hybrid DFT (HSE06) run on bixbyite indium(III) oxide, Al-Zn pair (Al(In)–Zn(In)), charge 0, spin 1/2, on the In site with 6 O at a mean 2.18 Å and the In site with 6 O at a mean 2.19 Å, about C1 symmetry, nucleus: In with 6 O at 2.13 to 2.35 Å, 2.35 Å from the atom with the most spin (remark: a lower, rearranged state exists; the isotropic part lacks core polarization) finished: smallest-magnitude principal component of the indium-115 hyperfine interaction = -36.8 MHz, indium-115 hyperfine tensor eigenvalue with the second-largest absolute value = -38.3 MHz, A(¹¹⁵In) principal value (largest in magnitude) = -44.0 MHz